Calculated properties

We ran MACE-MPA-0 (machine-learned potential) on Pt3Fe3NbTi (Pmmm, no. 47) (2/2 superlattice) and found that its ΔH_f is -0.46 eV per atom.
Measurements on TiN (face-centred cubic, Fm-3m) find a formation enthalpy of -80.5 kcal/mol. When TiN (P-62m, no. 189) is calculated with SevenNet-l3i5 (machine-learned potential), the ΔH_f is -1.42 eV per atom.
When ordered Hf0.5Zr0.5N (P63/mmc, no. 194) is calculated with LAK (remark: doubtful: it includes the strain energy of another functional's geometry), the ΔH_f is -1.90 eV per atom.
We ran SCAN on BaSbO3 (C2/m, no. 12) (remark: doubtful: it includes the strain energy of another functional's geometry) and found that its ΔH_f is -2.27 eV per atom.
We ran PBEsol on Sc2TaNbN4 (R3m) (2 + 2 superlattice) and found that its ΔH_f is -1.74 eV per atom.
We ran WC on MnLi2Br2Cl2 (Pmm2, no. 25) (2/2 superlattice) and found that its ΔH_f is -1.41 eV per atom.
We ran PBEsol on Pt2TiZrSi4 (C2/m, no. 12) (2/2 superlattice) and found that its ΔH_f is -0.80 eV per atom.
In the lab, CdGeP2 (I-42d) shows a formation enthalpy of -97.2 kJ/mol, or -0.252 eV/atom. When CdGeP2 (R3m, no. 160) is calculated with r2SCAN, the ΔH_f is 0.00 eV per atom.
We ran rMS-RPBEl on InGa3PNAs2 (Pm) (2 + 2 superlattice) (remark: doubtful: it includes the strain energy of another functional's geometry) and found that its ΔH_f is -0.10 eV per atom.
We ran r2SCAN on MnW2Ti (P4/nmm, no. 129) (remark: doubtful: it includes the strain energy of another functional's geometry) and found that its ΔH_f is -0.01 eV per atom.
We ran r2SCAN on tetragonal LaVO4 (I41/amd) and found that its ΔH_f is -3.33 eV per atom.
We ran r²SCAN+SOC on YCaSeS (P4/mmm, no. 123) (1/1 superlattice) (remark: doubtful: it includes the strain energy of another functional's geometry) and found that its ΔH_f is -2.25 eV per atom.
When Bi2Ga2SeS (Cm, no. 8) (1/1 superlattice) is calculated with rSCAN (remark: doubtful: it includes the strain energy of another functional's geometry), the ΔH_f is -0.40 eV per atom.
When A15 Ta3Sb is calculated with r²SCAN+SOC (remark: doubtful: it includes the strain energy of another functional's geometry), the ΔH_f is -0.16 eV per atom.
We ran RPA@r²SCAN on YCaS2 (P4/mmm, no. 123) and found that its ΔH_f is -2.37 eV per atom.
Experimentally, Al2La (Fd-3m) has a formation enthalpy of -36 kcal/mol (298 K). We ran SevenNet-0 (machine-learned potential) on C15 Al2La and found that its ΔH_f is -0.52 eV per atom.